Calculated properties

gas-phase formation of SiH2F2 and BH2F from SiHF3 and BH3 via ligand exchange by transition-state theory with Eckart tunneling on r2SCAN-D4//ωB97X-D3(BJ) (remark: not checked against measurements) => log₁₀[k∞(100 °C)/(cm³ molec⁻¹ s⁻¹)] -20.1, log₁₀[k∞(200 °C)/(cm³ molec⁻¹ s⁻¹)] -18.6, log₁₀[k∞(300 °C)/(cm³ molec⁻¹ s⁻¹)] -17.6, log₁₀[k∞(400 °C)/(cm³ molec⁻¹ s⁻¹)] -16.9
protonolysis reaction Nb(CH3O)F4(g) + CH3OH(g) → Nb(CH3O)2F3(g) + HF(g) by transition-state theory with Eckart tunneling on PBE0-D3(BJ)//ωB97X-D3(BJ) (remark: the same calculation in ωB97M-V missed its lab check on rates; overstated, as the saddle lies below the reactants) => log₁₀[k∞(100 °C)/(cm³ molec⁻¹ s⁻¹)] -14.8, log₁₀[k∞(200 °C)/(cm³ molec⁻¹ s⁻¹)] -14.8, log₁₀[k∞(300 °C)/(cm³ molec⁻¹ s⁻¹)] -14.8, log₁₀[k∞(400 °C)/(cm³ molec⁻¹ s⁻¹)] -14.7
the gas-phase protolysis HfCl4 + HN(CH3)2 → Hf(N(CH3)2)Cl3 + HCl by transition-state theory with Eckart tunneling on CCSD(T)//ωB97X-D3(BJ) (remark: the same calculation in ωB97M-V missed its lab check on rates; its basis overbinds saddles with such heavy atoms, so the barrier is probably too low) => log₁₀[k∞(100 °C)/(cm³ molec⁻¹ s⁻¹)] -21.1, log₁₀[k∞(200 °C)/(cm³ molec⁻¹ s⁻¹)] -19.5, log₁₀[k∞(300 °C)/(cm³ molec⁻¹ s⁻¹)] -18.5, log₁₀[k∞(400 °C)/(cm³ molec⁻¹ s⁻¹)] -17.7
gas-phase ligand exchange Rh(EtCp)(CO)2 + AlH3 → RhH(CO)2 + AlH2(EtCp) by transition-state theory with Eckart tunneling on ωB97M-V//ωB97X-D3(BJ) (remark: not checked against measurements) => log₁₀[k∞(100 °C)/(cm³ molec⁻¹ s⁻¹)] -19.0, log₁₀[k∞(200 °C)/(cm³ molec⁻¹ s⁻¹)] -16.6, log₁₀[k∞(300 °C)/(cm³ molec⁻¹ s⁻¹)] -15.7, log₁₀[k∞(400 °C)/(cm³ molec⁻¹ s⁻¹)] -15.4